First-principles data

ferroelectric LN (11-20) (d_slab = 10.1 Å) was studied in DFT (LDA), where its mean nearest-neighbour distance equals 1.868 Å, its slab thickness between the outermost nuclei equals 9.458 Å and its minimum interatomic distance equals 1.761 Å.

Ga3SbS4 (1 0 0) (I4/mmm) (d_slab = 5.5 Å) was studied in DFT-PBE, where its mean nearest-neighbour distance equals 2.523 Å, its slab thickness between the outermost nuclei equals 2.847 Å and its minimum interatomic distance equals 2.475 Å.

orthorhombic strontium hafnium oxide (0 0 1) (Pnma) (d_slab = 11.5 Å) was studied in DFT-PBEsol, where its mean nearest-neighbour distance equals 2.097 Å, its slab thickness between the outermost nuclei equals 10.39 Å and its minimum interatomic distance equals 1.917 Å.

Within rev-vdW-DF2, a 2D slab of ordered GeS0.5Se0.5 (P2_1/m) (thickness of 3 layers) is found to have a mean nearest-neighbour distance of 2.486 Å, a distance between the outermost atomic planes of 13.38 Å and an average interlayer spacing of 5.375 Å.

A sheet of Nb3Br8 (R-3m) (3 layers) was studied in PBE+D3(BJ), where its mean nearest-neighbour distance equals 2.621 Å, its distance between the outermost atomic planes equals 16.65 Å and its average interlayer spacing equals 6.457 Å.

The (0 1 0) surface plane of Zn2SiO4 (zinc orthosilicate) (Pbam) (d_slab = 9.4 Å) was studied in DFT-PBEsol, where its mean nearest-neighbour distance equals 1.832 Å, its slab thickness between the outermost nuclei equals 7.754 Å and its minimum interatomic distance equals 1.749 Å.

The (1 1 1) surface plane of YB6 (yttrium hexaboride) (Pm-3m) (d_slab = 7.1 Å) was studied in DFT-PBE, where its mean nearest-neighbour distance equals 1.797 Å, its slab thickness between the outermost nuclei equals 5.477 Å and its minimum interatomic distance equals 1.615 Å.

The (10-10) surface of TaNbN2 (P-3m1) (10.0 Å film) was studied in DFT-PBEsol, where its mean nearest-neighbour distance equals 2.160 Å, its slab thickness between the outermost nuclei equals 8.768 Å and its minimum interatomic distance equals 2.079 Å.

B2 ScMg (1 1 0) (d_slab = 12.6 Å) was studied in DFT-r2SCAN, where its mean nearest-neighbour distance equals 3.079 Å, its slab thickness between the outermost nuclei equals 10.43 Å and its minimum interatomic distance equals 3.029 Å.

Within DFT-PBE, the (1 1 1) surface plane of Ag (elemental silver) (d_slab = 12.0 Å) is found to have a mean nearest-neighbour distance of 2.924 Å, a slab thickness between the outermost nuclei of 9.540 Å and a minimum interatomic distance of 2.919 Å.

Within DFT-r2SCAN, the (11-20) surface of Al4AsSb3 (R3m) (10.7 Å film) is found to have a mean nearest-neighbour distance of 2.573 Å, a slab thickness between the outermost nuclei of 9.302 Å and a minimum interatomic distance of 2.409 Å.

tetragonal strontium nickel tungstate (1 0 0) (d_slab = 11.2 Å) was studied in DFT-PBE (remark: not the ground state), where its mean nearest-neighbour distance equals 2.004 Å, its slab thickness between the outermost nuclei equals 11.16 Å and its minimum interatomic distance equals 1.782 Å.